crystal  space group  case  method  calculated VBM–CBM gap [eV]
GaBP₂  R3m  biaxial ε∥ = +1%, (10-10) plane  DFT-r2SCAN  0.59